DFT results

polar orthorhombic (Pca21) Hf0.5Zr0.5O2 with Ba on 3.12% of the cation sites and compensating vacancies on 1.56% of the O sites, (111) film at +1% biaxial strain, one quasi-random Zr16Hf15BaO63 cell; DFT-LDA (remark: not checked against measurements); mean static dielectric constant at fixed strain 24.0; εzz^S (static, z along the film normal) 23.3; direction-averaged optical permittivity 5.30; static relative permittivity εr along the long axis a at constant strain 21.2; clamped static relative permittivity along b 25.6; clamped static relative permittivity along the polar axis c 25.1
perovskite cell of 8 SrTiO3 units with co-substitution of 1 Sr by La and 1 O by N, most favorable arrangement found, cell and ions relaxed, space group P1, pseudo-cubic axes with a ≤ b ≤ c, monodomain fixed-strain response at 0 K; r2SCAN+rVV10 with PBEsol's Born charges and ε∞ (remark: this method missed its lab check; a very soft mode makes the permittivity uncertain along one axis; functionals disagree on whether it's polar; the cell is polar, so this may be a frozen ferroelectric's response; omits the quantum motion that keeps real SrTiO3 non-polar); mean zero-frequency dielectric permittivity ε(0) 347; a-axis static dielectric constant 346; static εr along b 275; total (ionic + electronic) dielectric constant in the c direction 419
cerium-doped tetragonal-phase Hf0.5Zr0.5O2 (P42/nmc), doping level 18.8% of cation sites, σ = 0, single SQS configuration, Hf13Zr13Ce6O64; DFT-LDA (remark: the same calculation in r2SCAN+rVV10 missed its lab check; the tetragonal cell is distorted, and is tetragonal only on average); mean static dielectric constant at fixed strain 33.2; smallest principal value of εr^S (static) 26.9; middle principal static relative permittivity at fixed strain 32.1; largest principal static dielectric constant at fixed strain 40.5
Sn-substituted Pca2₁ HfO2, 18.8% of cation sites, σ = 0, single SQS configuration, Hf26Sn6O64; HSE06 hybrid DFT; mean static dielectric constant at fixed strain 22.0; static relative permittivity εr along the long axis a at constant strain 17.2; clamped static relative permittivity along b 23.0; clamped static relative permittivity along the polar axis c 25.8
m-phase ZrO2 (P21/c) containing barium at 3.12% and tantalum at 6.25% of all cations, σ = 0, single SQS configuration, Zr29Ta2BaO64; r2SCAN+rVV10; mean static dielectric constant at fixed strain 21.0; smallest principal value of εr^S (static) 16.8; middle principal static relative permittivity at fixed strain 22.4; largest principal static dielectric constant at fixed strain 23.9
tetragonal (P42/nmc) HfO2:Sc with Sc at a cation-site fraction of 6.25% and compensating V_O at an O-site fraction of 1.56%, -3% biaxial strain relative to the polar phase's (001) plane, lowest-energy orientation for this phase, one Hf30Sc2O63 SQS cell; r2SCAN+rVV10 (remark: this method missed its lab check); mean static dielectric constant at fixed strain 44.7; out-of-plane static dielectric constant at fixed strain, with the fourfold axis along the film normal 17.5; smallest principal value of εr^S (static) 17.5; middle principal static relative permittivity at fixed strain 51.9; largest principal static dielectric constant at fixed strain 64.8
gadolinium-doped ZrO2 in the polar Pca2_1 phase, Gd on 6.25% of cation sites with compensating V_O on 1.56% of O sites, σ = 0, single SQS configuration, Zr30Gd2O63; r2SCAN+rVV10; mean static dielectric constant at fixed strain 26.6; static relative permittivity εr along the long axis a at constant strain 21.3; clamped static relative permittivity along b 26.9; clamped static relative permittivity along the polar axis c 31.7
polar orthorhombic (Pca21) ZrO2 with Ce on 6.25% of the cation sites, (111) film at +3% biaxial strain, one quasi-random Zr30Ce2O64 cell; DFT-LDA (remark: not checked against measurements); mean static dielectric constant at fixed strain 32.6; εzz^S (static, z along the film normal) 33.3; direction-averaged optical permittivity 5.64; static relative permittivity εr along the long axis a at constant strain 24.0; clamped static relative permittivity along b 33.7; clamped static relative permittivity along the polar axis c 40.2